DFT results

CuAu-ordered AlGaN2 (P-4m2), 1 + 1 superlattice; r2SCAN; density: 4.745 g/cm³; average distance from each atom to its closest neighbor: 1.906 Å; unit-cell parameter a: 3.141 Å; c: 4.425 Å; Al–neighbour distance averaged over the 4 closest atoms: 1.891 Å; Ga–neighbour distance averaged over the 4 closest atoms: 1.951 Å
α′-InAg3 (Pm-3m, No. 221); LAK; density of states N(E) averaged over approximately EF ± 0.2 eV: 0.315 states/eV per atom; mean Fermi velocity ⟨vF⟩: 12.25 10⁵ m/s
SnLa2CaN (P4/mmm, No. 123); r2SCAN; volume per atom: 26 Å3/atom
Au2W (Immm, No. 71); PET-OMat-S (machine-learned potential); ΔHf: 0.5 eV per atom
Cu2Ge (Fm-3m, No. 225); PBEsol; volume per atom: 15 Å3/atom
ZrHfGe (P4/nmm, No. 129); LDA; ΔHf: -0.7 eV per atom
Al5B2P2Sb5 (R3m, No. 160); PBEsol; ΔHf: 0.1 eV per atom
Pb2AlIn (P4/mmm, No. 123); rev-vdW-DF2; density of states N(E) averaged over approximately EF ± 0.2 eV: 0.458 states/eV per atom; mean Fermi velocity ⟨vF⟩: 10.04 10⁵ m/s
GaInSbP (Cm, No. 8); r2SCAN; ΔHf: -0.3 eV per atom
Lu3YSb2S2 (Cm, No. 8); HSE06; ΔHf: -1.6 eV per atom
tricopper germanide (Pm-3m, No. 221); r2SCAN; electron-phonon interaction constant lambda: 0.332; electron mean free path (EMFP) at 300 K: 12.94 nm
In2Mn (P4/mmm, No. 123); v2-sregTM; net spin moment: 1.0 Bohr magnetons per atom
ZnMgO2 (P3m1, No. 156); RPA@r²SCAN; total-energy difference E − E_P-6m2: -12.51 meV atom⁻¹
InKCs2Br2Cl2 (P2/m, No. 10); revTPSS (remark: doubtful: it includes the strain energy of another functional's geometry); ΔH_mix relative to Cs2KInBr4 (P2/m) and Cs2KInCl4 (P2/m): 9.702 meV atom⁻¹
In3Al2Sb2As3 (R3m), +1% uniaxial strain along [1-100]; PET-MAD-S 1.6 (machine-learned potential) (remark: without LO-TO splitting); top zone-centre optical mode: 356 cm^-1
Co3PtSr2 (R-3m, No. 166); PBEsol; second-order elastic constant C13: 65.95 GPa; second-order elastic constant C33: 137.6 GPa; second-order elastic constant C44: 34.98 GPa; highest spin moment of any atom: 1.461 μB; Poisson's ratio from the Hill-averaged bulk and shear moduli: 0.336; polycrystalline longitudinal sound velocity: 3.997 km/s
TaSi2C3 (P3m1), +1% uniaxial strain along [0001]; HSEsol; volume per atom: 12 Å3/atom
ZnSn2O3 (P21/m, No. 11); PBEsol; electron effective mass m*: 0.38 mₑ
SnIn2MgO6 (R3, No. 146); SCAN0; computed band gap: 4.5 eV
InScNa2Br6 (R3, No. 146); r²SCAN+SOC; volume per atom: 32 Å3/atom
AuRbCs3I2Cl (Pm, No. 6); PBEsol; volume per atom: 47 Å3/atom
CaMg5As4 (P-3m1), -3% biaxial strain in the (10-10) plane; r²SCAN+rVV10; computed band gap: 1.2 eV
Sr5CaO6 (C2/m); HLE17 (remark: doubtful); electron effective mass m*: 0.60 mₑ
RbMgSb (P4/nmm), at 1 GPa; PET-MAD-S 1.6 (machine-learned potential); volume per atom: 32 Å3/atom
MoWTa2 (Fm-3m, No. 225); vdW-DF-cx; density of states N(E) averaged over approximately EF ± 0.2 eV: 0.661 states/eV per atom; mean Fermi velocity ⟨vF⟩: 7.225 10⁵ m/s
Ba4CdTe5 (I4/mmm); HSE06; volume per atom: 41 Å3/atom
MoPtNi2 (I-4m2); PBEsol (remark: without LO-TO splitting); top zone-centre optical mode: 252 cm^-1
δ-SnAu (P63/mmc, No. 194), +1.2% biaxial strain in the (0001) plane; r2SCAN; density of states N(E) averaged over approximately EF ± 0.2 eV: 0.320 states/eV per atom; mean Fermi velocity ⟨vF⟩: 11.99 10⁵ m/s; energy relative to the unstrained structure: 3.229 meV atom⁻¹; direction-averaged in-plane stress σip (positive for tension): 1.823 GPa
monoclinic TaBiBa2O6, +3% biaxial strain in the (100) plane, other dimensions held; PBEsol (remark: without LO-TO splitting); top zone-centre optical mode: 711 cm^-1
Sb3AlNAs3 (Cm), +1.5% biaxial strain in the (001) plane; PBEsol; longest Al–neighbour distance in the first coordination sphere: 1.856 Å; strain along the (001) plane normal: -1.185 %
InGa3P2Sb2 (P-4m2); HSE06; unit-cell parameter a: 4.179 Å; c: 11.82 Å; density: 5.060 g/cm³; average distance from each atom to its closest neighbor: 2.524 Å; shortest P–neighbor distance in the first coordination shell: 2.445 Å; longest P–neighbour distance in the first coordination sphere: 2.564 Å
BaEu4Cd (P4/mmm); PBEsol (remark: without LO-TO splitting); top zone-centre optical mode: 101 cm^-1